DFT results

With DFT (PBEsol), we obtain for a CuPt-type In₀.₅Al₀.₅P(112̄0) slab (6.0 Å thick) an EA of 4.9 eV.
Calculations on L10 PdCu (space group P4/mmm, No. 123) with DFT (PBEsol) (remark: doubtful) yield an electronic DOS in a window of about ±0.4 eV centered on the Fermi energy of 0.668 states/eV per atom.
With r2SCAN meta-GGA, we obtain for TeSe₃ (space group Im3̄m, No. 229) (remark: doubtful: the cell and its end members may not have kept one structure) an enthalpy of mixing ΔH_mix with respect to pure Pm3̄m tellurium and Pm3̄m selenium of 1.688 meV atom⁻¹.
With MACE-MPA-0 (machine-learned potential), we obtain for neutral Fe on the Ni site in Ni₂Pd₂CoFe₅ (space group P2/m, No. 10) (30-atom supercell, referenced to the pure elements) an energy of formation of 0.3 eV.